| Formula | System | Functional | Remark | Result |
|---|---|---|---|---|
| dried amorphous SiO2, with strained, exposed Si and 1.4 free OH per nm² | O atom (bonded to H and C, and to Si of the surface) of intact adsorbed EtOH, coverage 0.69 per nm² | PBEsol ΔSCF on r2SCAN+rVV10 geometries | its lab check passed, but had no case like this; one small patch, and a learned potential made the glass; the surface is metastable, as it has a lower form | O 1s XPS binding energy referred to the vacuum level of the surface before adsorption and calibrated to a single measured peak 541.16 eV; EB(O 1s) − EB(substrate O 1s) 2.98 eV |
| hydroxylated (1̄11) face of monoclinic-phase HfO₂ bearing 2.3 terminal and 2.3 bridging OH groups per square nanometer | surface O atom (bonded to H and Hf, and to Si of the adsorbate; donating an H bond to Cl; 0.1 Å above the adsorbate-free surface's top heavy atom) beside reacted SiH3Cl (split into SiH3 (on Hf and O) and Cl (on Hf)), coverage = 0.76/nm2 | r2SCAN ΔSCF on r2SCAN+rVV10 geometries | its lab check passed, but had no case like this; other products may be lower | O 1s XPS binding energy referred to the vacuum level of the surface before adsorption and calibrated to a single measured peak 537.73 eV; EB(O 1s) − EB(substrate O 1s) 2.53 eV; O 1s initial-state shift vs. the substrate line 1.41 eV; relaxation contribution to the O 1s chemical shift with respect to the substrate peak 1.12 eV |